In4Fe2O9 [Pbam] | PBE+U | magnetic moment 0.00 μB per atom
CoO<sub>6</sub>Zn<sub>5</sub> [Cm, no. 8] | MACE-MPA-0 (machine-learned potential) (remark: not the ground state) | compression modulus 131 GPa
ordered CdSe<sub>0.5</sub>S<sub>0.5</sub> [P-4m2, no. 115] | PBEsol | computed E<sub>gap</sub> 0.65 eV
GeSb<sub>2</sub>Te<sub>4</sub>, sheet, in-plane uniaxial ε = -0.5%, ⊥ shortest lattice translation | r2SCAN (remark: doubtful) | electron affinity (EA) 4.15 eV
Sn2Zn2Se3Te [P4/mmm] | PET-OMAD-S (machine-learned potential) | C44 17.60 GPa | Poisson's ratio from the Hill-averaged bulk and shear moduli 0.311 | polycrystalline longitudinal sound velocity 3.813 km/s | polycrystalline transverse sound velocity 1.996 km/s | Debye temperature derived from elastic moduli 232.2 K
CN<sub>5</sub>Ti<sub>6</sub> [C2/m, no. 12], biaxially strained by +3% in the (001) plane | GFN1-xTB (tight binding) | volume 9.6 Å³/atom
HfReS<sub>2</sub>Se<sub>2</sub> [P-6m2, no. 187], +2.4% equibiaxial strain in (0001), other strain components zero | PBE+D3(BJ) | average nearest-neighbour interatomic distance 2.555 Å | min. Se–1NN distance 2.656 Å | longest Se bond length in the first coordination shell 2.656 Å
B2 AgMg | PBEsol | ρ<sub>calc</sub> 6.195 g cm⁻³ | average nearest-neighbour interatomic distance 2.844 Å | unit-cell edge length a 3.284 Å | avg. NN distance at the Ag site (8 neighbors) 2.844 Å [experimental value: density = 6.013 g/cm³ (beta', single crystal, 350 K), a = 3.287 Å (CsCl type (B2))]